1. In, thin (111)-oriented layer, about 8 Å thick: DFT-r2SCAN (remark: doubtful) density of states within about 0.2 eV of the Fermi level 0.392 states/eV per atom
2. CsCl-type CeTe(110), 5.3 Å film: DFT (LDA) density of states within about 0.2 eV of the Fermi level 4.211 states/eV per atom, spin polarisation near the Fermi level 82.21 %, largest spin moment on one atom 1.211 μB
3. 3C-Ag(001), 18.2 Å film: DFT-PBEsol density of states within about 0.2 eV of the Fermi level 0.263 states/eV per atom
4. PtCu$_{6}$(100) [No. 12], 8.6 Å film: DFT-PBEsol density of states within about 0.2 eV of the Fermi level 0.373 states/eV per atom
5. TaRuN [No. 129]: DFT-PBE density of states within about 0.2 eV of the Fermi level 0.731 states/eV per atom, shear modulus (Hill average) 151.5 GPa, Young's modulus (Hill average) 387.7 GPa, elastic constant C11 518.8 GPa, elastic constant C12 249.9 GPa, elastic constant C13 179.7 GPa
6. 1T-TiSe2 [P-3m1], sheet, 4 layers: r²SCAN+rVV10 density of states within about 0.2 eV of the Fermi level 0.238 states/eV per atom
7. Ru$_{3}$Ga [No. 194]: DFT (LDA) density of states within about 0.2 eV of the Fermi level 1.487 states/eV per atom, largest spin moment on one atom 0.000 μB
8. GeTe(10$\bar{1}$0) [No. 194], 18.4 Å film: DFT-r2SCAN (remark: doubtful) density of states within about 0.2 eV of the Fermi level 0.170 states/eV per atom
9. LuPd$_{3}$(111) [No. 221], 6.9 Å film: DFT-PBEsol density of states within about 0.2 eV of the Fermi level 0.565 states/eV per atom
10. Zr$_{4}$CN$_{3}$(010) [No. 12], 8.0 Å film: DFT-PBE density of states within about 0.2 eV of the Fermi level 0.557 states/eV per atom
11. PtCuAl$_{4}$(11$\bar{2}$0) [No. 166], 8.2 Å film: DFT-PBEsol density of states within about 0.2 eV of the Fermi level 0.417 states/eV per atom
12. TlGaSeTe [No. 160], atomically thin sheet, 1 layer: PBE+D3(BJ) density of states within about 0.2 eV of the Fermi level 0.102 states/eV per atom
13. AgCuPdSn [Pmn21], (100) surface, 4.5 Å film: MS2 density of states within about 0.2 eV of the Fermi level 0.543 states/eV per atom
14. ZrNbCN(11$\bar{2}$0) [No. 160], 9.6 Å film: DFT-PBEsol (remark: doubtful) density of states within about 0.2 eV of the Fermi level 0.285 states/eV per atom
15. Ni2AsSb [P-6m2], (11-20) surface, 5.6 Å film: DFT-PBEsol density of states within about 0.2 eV of the Fermi level 0.690 states/eV per atom
16. HfTa$_{2}$C$_{3}$, thin (001)-oriented layer, about 10 Å thick ({110} on the underlying cubic axes), with W for the outermost Ta: DFT-PBE density of states within about 0.2 eV of the Fermi level 0.340 states/eV per atom
17. ordered Zr$_{0.2}$Ti$_{0.8}$N(100) [No. 12], 17.5 Å film: BLYP density of states within about 0.2 eV of the Fermi level 0.401 states/eV per atom
18. ordered Zr$_{0.5}$Ti$_{0.5}$Sn(100) [No. 31], 8.5 Å film: DFT-PBEsol density of states within about 0.2 eV of the Fermi level 0.846 states/eV per atom
19. L10 NiZn(110), 3.8 Å film: DFT (LDA) (remark: doubtful) density of states within about 0.2 eV of the Fermi level 0.520 states/eV per atom
20. AuCu3-type LaSn$_{3}$(111), 11.1 Å film: DFT-PBE (remark: doubtful) density of states within about 0.2 eV of the Fermi level 0.475 states/eV per atom
21. InAuNiSn [No. 156]: DFT-PBE density of states within about 0.2 eV of the Fermi level 0.495 states/eV per atom, mean Fermi velocity 7.698 10⁵ m/s
22. WRh$_{3}$(0001) [No. 194], 6.5 Å film: DFT (LDA) density of states within about 0.2 eV of the Fermi level 1.361 states/eV per atom
23. FeB(001) [No. 62], 5.9 Å film: MS2 density of states within about 0.2 eV of the Fermi level 0.474 states/eV per atom, spin polarisation near the Fermi level -17.71 %, largest spin moment on one atom 2.265 μB
24. Li$_{3}$Ag$_{2}$ [No. 123]: DFT-PBEsol density of states within about 0.2 eV of the Fermi level 0.321 states/eV per atom
25. Fe$_{2}$CoNi$_{3}$(100) [No. 5], 4.1 Å film: DFT-PBE density of states within about 0.2 eV of the Fermi level 1.107 states/eV per atom, spin polarisation near the Fermi level -69.52 %, largest spin moment on one atom 2.837 μB
26. YPb$_{3}$ [No. 221]: DFT-r2SCAN (remark: doubtful) density of states within about 0.2 eV of the Fermi level 0.514 states/eV per atom
27. VMoN2 [P-3m1]: DFT-r2SCAN density of states within about 0.2 eV of the Fermi level 0.463 states/eV per atom, mean Fermi velocity 4.975 10⁵ m/s
28. FeB-type ZrGe: DFT-PBE (remark: doubtful) density of states within about 0.2 eV of the Fermi level 0.228 states/eV per atom
29. hcp Mn(0001) [No. 194], 16.1 Å film: DFT-PBEsol (remark: doubtful) density of states within about 0.2 eV of the Fermi level 1.131 states/eV per atom
30. V$_{2}$B$_{3}$(001) [No. 63], 7.5 Å film: DFT-PBE density of states within about 0.2 eV of the Fermi level 0.406 states/eV per atom
31. TiVCo$_{2}$Si$_{2}$(100) [No. 31], 3.6 Å film: DFT (LDA) density of states within about 0.2 eV of the Fermi level 1.130 states/eV per atom
32. Nb$_{2}$Mo$_{3}$(010) [No. 12], 13.5 Å film: optB88-vdW density of states within about 0.2 eV of the Fermi level 0.775 states/eV per atom